SrCaAg (space group C2/m, no. 12) | DFT-r2SCAN | single-crystal elastic constant C11: 23.7 GPa | single-crystal elastic constant C12: 20.8 GPa | single-crystal elastic constant C13: 15.3 GPa | single-crystal elastic constant C22: 32.8 GPa | single-crystal elastic constant C23: 20.1 GPa | single-crystal elastic constant C33: 40.4 GPa